According to r2SCAN+rVV10//rev-vdW-DF2, cod adsorbed on Ir(211) (cod: 1,5-cyclooctadiene) (remark: the same calculation in rev-vdW-DF2 missed its lab check) has an adsorption energy ΔE_ads (exothermic negative) of -3.78 eV and a formation energy with CH4(g) and H2(g) as reference states of 5.43 eV.
At the r2SCAN+rVV10 level, SiH3(NiPr2) on an initially clean (10-10) surface of AlN (not dissociated, surface concentration 1.08E14 cm-2) (remark: not checked against measurements; at best metastable, as a reacted form is lower in r2SCAN+rVV10) shows an adsorbate binding energy Eb (more negative = stronger binding) of -1.64 eV.
According to r2SCAN+rVV10, CoCp2 adsorbed on α-cristobalite SiO2(101) with 2.4 OSiMe3 and 2.4 OH per nm² (coverage 0.61 per nm², intact) (remark: not checked against measurements; distant slab atoms move, so it may depend on the cell's size; one of several forms of this termination) has an adsorbate binding energy Eb (more negative = stronger binding) of -0.45 eV.
At the rev-vdW-DF2 level, atomic Cl adsorbed on Si-terminated tetragonal MoSi2(112) precovered with 3.2 Cl per nm² (1.24 nm² surface supercell) (remark: this method missed its lab check on clean surfaces) shows an adsorption energy ΔE_ads (exothermic negative) of -3.51 eV and an adsorption energy difference from the bare surface (positive if weaker) of 0.27 eV.
According to HSE06-D3//r2SCAN+rVV10, WCl6 on Si0.5Ge0.5(100)-(2×1):H, one H on every dimer atom (not dissociated, surface concentration 0.82E14 cm-2) (remark: not checked against measurements; the gap nearly closes, so it's sensitive to the cell and method; one random arrangement of the alloy) has an adsorbate binding energy Eb (more negative = stronger binding) of -0.82 eV.
According to r2SCAN+rVV10, NH3 adsorbed on bare TaC(100) (coverage 0.78 per nm², intact) (remark: this method missed its lab check) has an adsorbate binding energy Eb (more negative = stronger binding) of -1.24 eV.
At the rev-vdW-DF2 level, CH2CO adsorbed on Mo(321) (remark: this method missed its lab check) shows an adsorption energy ΔE_ads (exothermic negative) of -3.00 eV and an E_form (ref. CH4(g), H2O(g), H2(g)) of 0.86 eV.
At the r2SCAN+rVV10 level, SiH3(NiPr2) adsorbed on bare amorphous InGaZnO4 (coverage 0.86 per nm², intact) (remark: not checked against measurements; partly dissociated, with a bond stretched by over 18%; one small patch, and a learned potential made the glass; at best metastable, as a reacted form is lower in r2SCAN+rVV10; a bond of the surface opens) shows an adsorbate binding energy Eb (more negative = stronger binding) of -1.79 eV.
At the RPBE-D3//r2SCAN+rVV10 level, Si(nPr)(OMe)3 adsorbed on Si(100)-(2×1), with one H on each dimer atom (not dissociated, surface concentration 0.42E14 cm-2) (remark: not checked against measurements) shows an adsorbate binding energy Eb (more negative = stronger binding) of -0.48 eV.
At the rev-vdW-DF2 level, H2O on an initially clean (100) surface of TiC (not dissociated, surface concentration 0.82E14 cm-2) (remark: the same calculation in r2SCAN+rVV10 missed its lab check) shows an adsorbate binding energy Eb (more negative = stronger binding) of -0.61 eV.
According to HSE06-D3//r2SCAN+rVV10, adsorbed TiI4 on clean anatase-TiO2(101) (not dissociated, surface concentration 0.86E14 cm-2) (remark: not checked against measurements) has an adsorbate binding energy Eb (more negative = stronger binding) of -2.46 eV.
According to RPBE//rev-vdW-DF2, CH2NH adsorbed on the Co(0001) surface (remark: the same calculation in rev-vdW-DF2 missed its lab check) has an adsorption energy ΔE_ads (exothermic negative) of -0.56 eV and an E_form (ref. CH4(g), NH3(g), H2(g)) of 1.89 eV.
According to ωB97M-V//r2SCAN+rVV10, SiMe3(OEt) adsorbed on hydroxylated monoclinic ZrO2(-111), with 4.5 bridging OH per nm² (not dissociated, surface concentration 0.75E14 cm-2) (remark: not checked against measurements; a bond of the surface opens) has an adsorbate binding energy Eb (more negative = stronger binding) of -1.19 eV.
According to ωB97M-V//r2SCAN+rVV10, Me2S2 adsorbed on hydroxylated α-Al2O3(0001), with 15.3 bridging OH per nm² (not dissociated, surface concentration 0.73E14 cm-2) (remark: not checked against measurements) has an adsorbate binding energy Eb (more negative = stronger binding) of -0.61 eV.
At the rev-vdW-DF2//r2SCAN+rVV10 level, SiMe3(NMe2) adsorbed on fluorinated monoclinic HfO2(-111), with 18.3 F per nm² (not dissociated, surface concentration 0.76E14 cm-2) (remark: not checked against measurements; the surface is metastable, as it has a lower form; a bond of the surface opens) shows an adsorbate binding energy Eb (more negative = stronger binding) of -1.20 eV.
According to vdW-DF2, SiHCl3 on W(110) with one threefold-hollow O per two surface W atoms in a (2×1) arrangement (not dissociated, surface concentration 0.88E14 cm-2) (remark: not checked against measurements; at best metastable, as a reacted form is lower in r2SCAN+rVV10) has an adsorbate binding energy Eb (more negative = stronger binding) of -0.40 eV.
At the RPA@PBEsol//r2SCAN+rVV10 level, HCl adsorbed on amorphous Si3N4 with 4.3 NH2 and 4.3 NH per nm² (not dissociated, surface concentration 0.86E14 cm-2) (remark: not checked against measurements; one small patch, and a learned potential made the glass; the surface is metastable, as it has a lower form; at best metastable, as a reacted form is lower in r2SCAN+rVV10) shows an adsorbate binding energy Eb (more negative = stronger binding) of -0.17 eV.
At the r2SCAN+rVV10 in VASP level, MeNH2 adsorbed on Ru(0001), with a quarter layer of O in hcp hollows (2×2) (not dissociated, surface concentration 0.99E14 cm-2) (remark: not checked against measurements) shows an adsorbate binding energy Eb (more negative = stronger binding) of -1.78 eV.
At the optB88-vdW//rev-vdW-DF2 level, cyclo-CH2CH2CH2CH2CH2 adsorbed on Cu(111) (remark: the same calculation in rev-vdW-DF2 missed its lab check) shows an adsorption energy ΔE_ads (exothermic negative) of -0.55 eV and a formation energy with CH4(g) and H2(g) as reference states of 2.93 eV.
At the r2SCAN+rVV10 level, HCl on fluorinated cubic bixbyite In2O3(111) with F_br at 3.4 nm⁻² (not dissociated, surface concentration 0.56E14 cm-2) (remark: not checked against measurements; at best metastable, as a reacted form is lower in r2SCAN+rVV10) shows an adsorbate binding energy Eb (more negative = stronger binding) of -0.25 eV.
According to r2SCAN+rVV10//rev-vdW-DF2, CH3CHCH2 adsorbed on Si-terminated MnP-type RhSi(011) (axes b < a < c) (remark: the same calculation in rev-vdW-DF2 missed its lab check) has an adsorption energy ΔE_ads (exothermic negative) of -1.10 eV and a formation energy with CH4(g) and H2(g) as reference states of 2.07 eV.
According to RPBE-D3//r2SCAN+rVV10, AlEt3 adsorbed on hydroxylated hexagonal La2O3(0001), with 10.0 OH per nm² (not dissociated, surface concentration 0.83E14 cm-2) (remark: not checked against measurements; one of several forms of this termination; counts from the monomer, though the vapour can be largely dimers; the surface is metastable, as it has a lower form) has an adsorbate binding energy Eb (more negative = stronger binding) of -2.26 eV.
At the RPBE-D3//r2SCAN+rVV10 level, MoO2Cl2 on the unpassivated (111) face of bixbyite-phase Y2O3 (not dissociated, surface concentration 0.52E14 cm-2) (remark: not checked against measurements; partly dissociated, with a bond stretched by over 18%; at best metastable, as a reacted form is lower in r2SCAN+rVV10) shows an adsorbate binding energy Eb (more negative = stronger binding) of -2.88 eV.
At the r2SCAN+rVV10//rev-vdW-DF2 level, Al(CH3)3 adsorbed on an aluminum-terminated RuAl(100) slab precovered with 16.7 fluorine atoms per nm² (1.07 nm² surface supercell) (remark: the same calculation in rev-vdW-DF2 missed its lab check on clean surfaces; the surface itself rearranges; an adsorbed state may be short-lived) shows an adsorption energy ΔE_ads (exothermic negative) of -0.45 eV.